Computed values

Calculations on the silicon-vacancy pair (Si_{N}–v_{N}) in β-silicon nitride (net charge -1, electron spin 1/2, host N sites with 3 bonds to Si averaging 1.74 Å and 3 averaging 1.74 Å, symmetry close to C1) with r²SCAN on HSE06 geometries (remark: this charge is never the stable one) yield a total nitrogen spin population of 0.25 electrons and a total silicon spin population of 0.75 electrons.
With DFT-r2SCAN, we obtain for a single K impurity in porous organosilicate glass (SiCOH) with methyl groups numbering two-thirds of the Si atoms (mean of per-cell minimum-energy sites) (remark: not checked against measurements; the glass is a bond-switching model; charge or spin leaves the guest in some cells) a donor level (+/0) above E_v of 5.37 eV.
Calculations on an interstitial boron atom in zinc-blende GeSi (ordered alloy, total magnetic moment 1 μB for q = 0 and 0 μB for q = -1, metastable configuration for q = 0) with r²SCAN + one-dimensional multiphonon theory with HSE06 coupling (remark: one charge is never the lowest (negative U); from an extrapolated curve; other routes probably dominate; near or past the s-wave limit, so it only shows fast capture; such values missed their lab check badly, and real capture can be far faster) yield a σ_p (direct multiphonon, 300 K, q = -1) of 2.9e-13 cm².
With ωB97X-D3(BJ), we obtain for gaseous SiF3(OiPr)⁻ (doublet, anion of: trifluoro(isopropoxy)silane) (remark: the ion is at best metastable) a zero-point energy of 2.901 eV.
With ωB97X-D3(BJ), we obtain for gaseous n-C3F7I⁻ (doublet, anion of: heptafluoro-1-iodopropane) a max. Hirshfeld spin on any one F atom of 0.05, a lowest Hirshfeld atomic spin density among the C atoms of 0.02, a max. Hirshfeld spin on any one C atom of 0.45 and a Hirshfeld ρ_s(I) of 0.37.
With ωB97M-V//ωB97X-D3(BJ), we obtain for the gas-phase dissociation WSF⁺ → WS⁺ + F (remark: not checked against measurements) a ΔE_diss(0 K) of 5.10 eV.
With r²SCAN+rVV10, we obtain for one Cu atom on free-standing monolayer 1H-MoTe2 with one Te vacancy in the upper face (where it lands from above) a QTAIM charge of Cu of -0.10 e, a μ_Cu (Hirshfeld) of 0.11 μB, a net spin moment of 1 μB and a nearest-neighbor Cu–Mo distance of 2.56 angstrom.
With harmonic transition-state theory on rev-vdW-DF2, we obtain for *CH3CCH → *CH2CCH + *H on TaSi2(10-12) (Si-terminated) (remark: this method missed its lab check on barriers) a 200 °C forward rate constant, log10(k/s⁻¹) of 7.1, a 300 °C forward rate constant, log10(k/s⁻¹) of 8.1, a 400 °C forward rate constant, log10(k/s⁻¹) of 8.7 and a base-10 logarithm of the reactive sticking coefficient at 300 °C of 0.0.
Calculations on chlorine at the Σ3 (111) coherent twin boundary with a [1-10] tilt axis in fcc iridium (dopant on Ir site, 3.12 dopant atoms/nm²) with PBEsol + SOC + Landauer transport (remark: the same calculation in r2SCAN missed its lab check on pure metals' clean boundaries; may not be converged) yield an increase in resistance-area product over the clean boundary of 0.26 fΩ m², a RA product of 0.397 fΩ m², an electron reflection coefficient R (mean) of 41.9 % and a G/A (Landauer) of 1.054 ×10¹⁵ S/m².
Calculations on diffusion of interstitial magnesium in ZB gallium(III) arsenide (path: the lowest for long-range travel, charge +2) with DFT-HSE06 (remark: a rival form or path lies close; the same calculation in r2SCAN missed its lab check) yield a ΔP_min, lowest principal value of the transition-state elastic dipole tensor less the orientational average of the ground-state one (P > 0 for expansion) of -1.7 eV, an intermediate principal component of the activation elastic dipole, saddle point minus orientation-averaged ground state (positive if it expands the crystal) of 3.1 eV and a ΔP_max, largest principal elastic dipole of the transition state after subtracting the orientation-averaged ground-state dipole (positive for dilatation of the crystal) of 3.1 eV.
With r²SCAN+rVV10, we obtain for the layered hexagonal polymorph of GaN (kept unbuckled) with magnesium on 6.25% of the metal sites and 2.08% of the nitrogen sites vacant for charge balance (fully relaxed Ga45Mg3N47 supercell, one special quasi-random structure) (remark: not checked against measurements) a unit-cell dimension a of 3.334 angstrom and a c-axis length of 4.622 angstrom.
Calculations on a Zn atom (neighbours O at 1.90, 1.96 and 2.00 Å; nearest metal Zn at 2.56 Å; 1.77 Å from the defect) with the most spin in its sphere at an O vacancy (charge +1; the missing O was bonded to 1 In, 1 Ga and 2 Zn; nearest metals Zn at 1.8 Å, Zn at 2.1 Å, In at 2.1 Å, Ga at 2.4 Å and Zn at 3.5 Å) in amorphous 1:1:2 indium-gallium-zinc oxide with LAK on r²SCAN geometries (remark: not checked against measurements; a learned potential made the glass; it may ionize in a larger cell; the isotropic part lacks core polarization; this form is never the stable one in HSE06) yield an isotropic ⁶⁷Zn hyperfine coupling constant of 206 MHz, a smallest-magnitude principal component of the zinc-67 hyperfine interaction of 193 MHz, an intermediate-magnitude principal value of the ⁶⁷Zn hyperfine tensor of 199 MHz and a ⁶⁷Zn hyperfine principal value (largest in magnitude) of 227 MHz.
Calculations on the WF4Cl⁻ + Cl dissociation channel of electron attachment to an isolated WF4Cl2 molecule with PBE0-D3(BJ)//ωB97X-D3(BJ) (remark: not checked against measurements) yield a thermochemical threshold at 0 K of 0.48 eV.
Calculations on regular bond between two silicon atoms near the Si(001)/Si4O5N2 interface (0.1 Å into the amorphous Si4O5N2 from interface 2, total charge 0, reaction: Si-Si + H2 → Si-H + H-Si) with HISS (remark: one path at one site in one model; more than one step, with one saddle converged; not checked against measurements) yield an E_a (forward) of 2.31 eV and a reverse reaction barrier of 1.22 eV.
Calculations on an O atom (neighbours Ga at 1.86 Å (which has 4 O), Zn at 2.00 Å (5 O), Zn at 2.09 Å (4 O), In at 2.11 Å (5 O); 3.54 Å from the defect) at interstitial H (charge -1; as H on metal; nearest metals Zn at 1.8 Å, In at 1.9 Å, Zn at 2.5 Å, In at 3.4 Å and Zn at 3.5 Å) in amorphous InGaZnO4 (cooled at 3 K/ps) with DFT-r2SCAN (remark: such values missed their lab check; a learned potential made the glass; usually not the lowest form at this charge; includes a lasting rearrangement of the glass) yield a C_Q(¹⁷O) of -2.30 MHz and an asymmetry parameter η of the electric field gradient tensor of 0.65.
Calculations on a dangling bond of O3≡Si• type near the SiO2/Si0.75Ge0.25(110) interface (Si0.75Ge0.25 strained to Si) (4.3 Å into the amorphous SiO2 from interface 2, total charge 0, reaction: Si• + H2 → Si-H + H) with DFT-HSE06 (remark: one path at one site in one model; the products have a lower arrangement; this method missed its lab check) yield a reverse reaction barrier of 0.07 eV.
With HISS, we obtain for a manganese dopant on a hafnium site in monoclinic hafnia in P21/c (N↑ − N↓ equivalent to 4 μB at q = +1 and 3 μB at q = 0) (remark: the spin is unsure; the host itself traps this carrier about as well; this method missed its lab check) a donor level (+/0) above E_v of 1.01 eV and a donor level (+/0) below E_c of 5.57 eV.
Calculations on solid Zn(acac)2(py) (molecular crystal, space group P21/c, 4 formula units per primitive cell) with rev-vdW-DF2 (remark: this method missed its lab check on differences between like compounds; this functional's sublimation energies depend on the pseudopotentials) yield an electronic energy change on sublimation (no vibrational terms) of 157.6 kJ/mol, an enthalpy of sublimation at 298 K, estimated as the static sublimation energy minus 2RT of 152.6 kJ/mol, a negative of the intermolecular lattice energy of 170.1 kJ/mol and a single-molecule energy change on optimisation in vacuo from the solid-state geometry of -12.5 kJ/mol.
With DFT-PBEsol, we obtain for ZrO2 in the polar orthorhombic Pca2_1 structure with Gd replacing 6.25% and Ti replacing 3.12% of the cations, charge-balanced by vacancies on 1.56% of the O sites (fully relaxed at zero stress, one Zr29Gd2TiO63 special quasirandom structure, uniform switching path that exchanges the polar and spacer layers) (remark: the same calculation in r2SCAN+rVV10 missed its lab check; real films switch at far lower fields) an ideal coercive field from the steepest point of the switching energy profile, forward of 6.5 MV/cm and an intrinsic switching field from the maximum slope of the energy path, backward of 6.0 MV/cm.
With r²SCAN+rVV10, we obtain for the polar Pca2₁ phase of ZrO2 with 6.25 cat.% Si (lattice-matched to the polar phase's (001) plane under -2% biaxial strain, own minimum-energy orientation, cation disorder from a single Zr30Si2O64 SQS) (remark: not checked against measurements) a total energy relative to the ferroelectric orthorhombic (Pca2_1) film of -4.5 meV per formula unit.
Calculations on acetic acid adsorbed on amorphous Al2O3 film surface with an areal OH density of 7.2/nm² (A = 1.11 nm² per cell) with transition-state theory on r²SCAN+rVV10 (remark: not checked against measurements; includes a surface proton's move; one patch of a glass that a learned potential made; the slab has a lower form) yield an Arrhenius activation energy E_a,des for desorption of the intact molecule, T = 250 °C of 1.44 eV, a log10(ν_des / s⁻¹) for desorption of the intact molecule at 250 °C of 18.4, a lg(k_des/s⁻¹), molecular desorption, T = 150 °C of 1.2, a lg(k_des/s⁻¹), molecular desorption, T = 250 °C of 4.5, a lg(k_des/s⁻¹), molecular desorption, T = 350 °C of 6.7 and a lg(k_des/s⁻¹), molecular desorption, T = 450 °C of 8.3.
With vdW-DF2, we obtain for HNEtMe adsorbed on bare NiAl(110) (molecularly adsorbed at 1.08 per nm²) a shortest bond from adsorbate N to surface Al of 2.20 angstrom.
With DFT-r2SCAN, we obtain for an extra Cu atom in amorphous SiOₓ with x = 1.75 (total cell charge +2, mean over cells of the lowest-energy site) (remark: this method missed its lab check; the glass is a bond-switching model; charge or spin leaves the guest in some cells) a shortest Cu–X distance (X = any atom) of 1.99 angstrom.
Calculations on (dimethylamino)trimethylsilane adsorbed on amorphous SiO2 film surface with an areal OH density of 4.1/nm² (A = 1.45 nm² per cell) with r²SCAN+rVV10 (remark: not checked against measurements; one patch of a glass that a learned potential made; the slab has a lower form) yield a molecular adsorption energy (negative if bound) of -1.08 eV.